PBE0-D3(BJ)//ωB97X-D3(BJ) predicts that electron-impact dissociative attachment of MnOBr gas forming MnBr and O⁻ (remark: not checked against measurements) has a thermodynamic threshold energy at 0 K of 2.56 eV.